Task: estimate the HSE06 hybrid DFT result for zirconium carbide (Zr6C5) (C2/m) (remark: doubtful: it includes the strain energy of another functional's geometry).
Answer: energy of formation -1.00 eV per atom

Q: What does DFT (PBEsol) give for CaZn2SO6 (R-3)?
A: The computed band gap is 2.77 eV.

Task: estimate the MACE-MPA-0 (machine-learned potential) result for Ta2W2Ru intermetallic (I4/mmm).
Answer: bulk modulus 295 GPa

Q: What does SevenNet-0 (machine-learned potential) give for vanadium iron oxide (VFeO3) (R3)?
A: The elastic constant C11 is 129.4 GPa, the elastic constant C12 is 137.4 GPa, the elastic constant C13 is 91.76 GPa, the elastic constant C33 is 176.2 GPa and the elastic constant C44 is 31.56 GPa.